DFT results

At the r²SCAN level, an extra O atom in amorphous Ta75Si25 (in one cell, at the highest saddle of the easiest endless path, with nearby atoms Ta 1.95, Ta 2.00, Ta 2.07 Å away, without zero-point energy) (remark: not checked against measurements; for H in metallic glasses such barriers are mostly above the measured ones; a learned potential made the glass) shows an E$_{a}$ per atom for permeation from triplet O$_{2}$(g) of -2.01 eV. According to PBEsol on rescaled r²SCAN geometries, an additional F atom in a-Ta$_{36}$Si$_{14}$N$_{50}$ (in one cell, at the highest saddle of the easiest endless path, with nearby atoms Si 2.05, Ta 2.23, Ta 2.23, N 2.27, Ta 2.57 Å away, without zero-point energy) (remark: not checked against measurements; a cell of the glass isn't fully settled; for H in metallic glasses such barriers are mostly above the measured ones; a learned potential made the glass) has an E$_{a}$ for permeation from F$_{2}$(g) per atom of -1.35 eV and a diffusion energy barrier of 2.20 eV. At the RPBE on rescaled r²SCAN geometries level, an additional O atom in a-Ta$_{2}$N (mean over cells, without zero-point energy) (remark: not checked against measurements; for H in metallic glasses such barriers are mostly above the measured ones; a learned potential made the glass) shows an E$_{a}$ per atom for permeation from triplet O$_{2}$(g) of -1.63 eV. According to PBEsol on rescaled r²SCAN geometries, an additional H atom in a-TiSi (in one cell, at the highest saddle of the easiest endless path, with nearby atoms Si 1.71, Ti 1.73, Ti 1.74 Å away, without zero-point energy) (remark: not checked against measurements; for H in metallic glasses such barriers are mostly above the measured ones; a learned potential made the glass) has an E$_{a}$ for permeation from H$_{2}$(g) per atom of 0.45 eV and a diffusion energy barrier of 1.10 eV. According to PBEsol on rescaled r²SCAN geometries, an additional F atom in a-WSi$_{2}$ (in one cell, at the highest saddle of the easiest endless path, with nearby atoms Si 1.76, Si 1.98, W 2.45 Å away, without zero-point energy) (remark: not checked against measurements; a cell of the glass isn't fully settled; for H in metallic glasses such barriers are mostly above the measured ones; a learned potential made the glass) has an E$_{a}$ for permeation from F$_{2}$(g) per atom of -0.05 eV and a diffusion energy barrier of 1.95 eV. According to PBEsol on rescaled r²SCAN geometries, an additional F atom in a-MoN (mean over cells, without zero-point energy) (remark: not checked against measurements; for H in metallic glasses such barriers are mostly above the measured ones; a learned potential made the glass) has an E$_{a}$ for permeation from F$_{2}$(g) per atom of -0.42 eV. According to RPBE on rescaled r²SCAN geometries, an additional N atom in a-Ta$_{4}$N$_{5}$ (in one cell, at the highest saddle of the easiest endless path, with nearby atoms N 1.47, Ta 2.04, Ta 2.20, Ta 2.32, Ta 2.49 Å away, without zero-point energy) (remark: not checked against measurements; exchange with the host's own atoms wasn't searched, and may be easier; for H in metallic glasses such barriers are mostly above the measured ones; a learned potential made the glass) has an E$_{a}$ for permeation from N$_{2}$(g) per atom of 2.47 eV and a diffusion energy barrier of 3.67 eV. According to PBEsol on rescaled r²SCAN geometries, an additional O atom in a-W$_{2}$N (in one cell, at the highest saddle of the easiest endless path, with nearby atoms W 1.94, W 1.97, W 1.99 Å away, without zero-point energy) (remark: not checked against measurements; a cell of the glass isn't fully settled; for H in metallic glasses such barriers are mostly above the measured ones; a learned potential made the glass) has an E$_{a}$ per atom for permeation from triplet O$_{2}$(g) of -0.32 eV and a diffusion energy barrier of 2.30 eV. According to r²SCAN, an extra N atom in amorphous Ti37Al27C36 (in one cell, at the highest saddle of the easiest endless path, with nearby atoms Al 1.81, Al 1.89, Ti 1.89 Å away, without zero-point energy) (remark: not checked against measurements; for H in metallic glasses such barriers are mostly above the measured ones; a learned potential made the glass) has an E$_{a}$ for permeation from N$_{2}$(g) per atom of -0.77 eV and a diffusion energy barrier of 1.85 eV. According to r²SCAN, an additional F atom in a-Mo$_{2}$C (in one cell, at the highest saddle of the easiest endless path, with nearby atoms Mo 2.04, Mo 2.06, Mo 2.24, Mo 2.36, Mo 2.49 Å away, without zero-point energy) (remark: not checked against measurements; an unconverged hop may be higher; for H in metallic glasses such barriers are mostly above the measured ones; a learned potential made the glass) has an E$_{a}$ for permeation from F$_{2}$(g) per atom of 0.42 eV. According to PBEsol on rescaled r²SCAN geometries, an additional O atom in a-WN (mean over cells, without zero-point energy) (remark: not checked against measurements; one hop may have a higher saddle; an unconverged hop may be higher; leaves out a cell with no converged saddle; for H in metallic glasses such barriers are mostly above the measured ones; a learned potential made the glass) has an E$_{a}$ per atom for permeation from triplet O$_{2}$(g) of -0.21 eV. According to RPBE on rescaled r²SCAN geometries, an extra F atom in amorphous WN (in one cell, at the highest saddle of the easiest endless path, with nearby atoms W 1.99, W 2.13, W 2.14, N 2.26, N 2.27 Å away, without zero-point energy) (remark: not checked against measurements; a cell of the glass isn't fully settled; for H in metallic glasses such barriers are mostly above the measured ones; a learned potential made the glass) has an E$_{a}$ for permeation from F$_{2}$(g) per atom of 0.29 eV and a diffusion energy barrier of 2.44 eV.